{"compound": "SrZrP2O8", "space_group": "C2/m", "method": "r²SCAN", "remark": "without LO-TO splitting", "highest zone-center phonon frequency [cm-1]": 1205}
{"compound": "WNb2Mo5", "space_group": "I4/mmm", "method": "LDA (VWN)", "density of states within about 0.2 eV of the Fermi level [states/eV per atom]": 0.499}
{"compound": "tritantalum pentanitride", "space_group": "Cmcm", "method": "HSE06", "calculated smallest direct gap [eV]": 2.485}
{"compound": "PdNiO2", "space_group": "R-3m", "system": "+1% biaxial strain in the (0001) plane", "method": "r2SCAN-L", "density of states within about 0.2 eV of the Fermi level [states/eV per atom]": 0.625, "mean Fermi velocity [10⁵ m/s]": 2.939, "energy relative to the unstrained cell [meV/atom]": 1.664, "mean in-plane stress, positive in tension [GPa]": 2.886}
{"compound": "Ag2MnPbSe4", "space_group": "I-42m", "method": "PET-OMat-S (machine-learned potential)", "shear modulus (Hill average) [GPa]": 5.17, "Young's modulus (Hill average) [GPa]": 14.93, "elastic constant C11 [GPa]": 50.26, "elastic constant C12 [GPa]": 43.67, "elastic constant C13 [GPa]": 40.38, "elastic constant C33 [GPa]": 46.72}
{"compound": "Li2ThBr2I4", "space_group": "C2/m", "method": "DD-r2SCANH+SOC", "calculated smallest direct gap [eV]": 5.263}
{"compound": "MgZn5SSe5", "space_group": "Pm", "method": "MACE-MPA-0+D3(BJ) (machine-learned potential)", "volume [Å³/atom]": 22.8}
{"compound": "SrAuZnGa", "space_group": "R3m", "method": "r²SCAN", "volume [Å³/atom]": 23.6}
{"compound": "Sc2In2S", "space_group": "R-3m", "system": "-1% uniaxial strain along [11-20]", "method": "PBEsol", "lowest optical phonon at the zone centre (negative if imaginary) [cm⁻¹]": 47.53}
{"compound": "PtNi5", "space_group": "P-6m2", "method": "r²SCAN", "volume [Å³/atom]": 11.7}
{"compound": "TiNiCuAl", "space_group": "F-43m", "system": "at 12 GPa", "method": "PBEsol", "volume [Å³/atom]": 12.0}
{"compound": "ScZnRhO4", "space_group": "Imma", "system": "-0.75% biaxial strain in the (100) plane", "method": "evGW0@r2SCAN", "calculated band gap [eV]": 2.53}